Formula  System  Method  Remark  Permittivity between fields of ±1 MV/cm (along c)  Polarization induced by 1 MV/cm (along c, in the stiffer sense) [μC/cm²]  Energy density stored at 1 MV/cm (along c, in the stiffer sense) [J/cm³]  Polarization induced by 1 MV/cm (along c, in the softer sense) [μC/cm²]  Energy density stored at 1 MV/cm (along c, in the softer sense) [J/cm³]
Al/V co-substituted rutile TiO$_{2}$ (1 Al and 1 V per 8 f.u., each replacing one Ti)  lowest arrangement found, stress-free, space group P1, the ideal rutile cell's axes a ≤ b, single domain at 0 K and fixed strain  DFT-LDA  the same calculation in r2SCAN+rVV10 missed its lab check; the cell is polar, so this may be a frozen ferroelectric's response; undoped rutile TiO2 comes out much too soft  68.0  5.89  2.92  5.97  2.97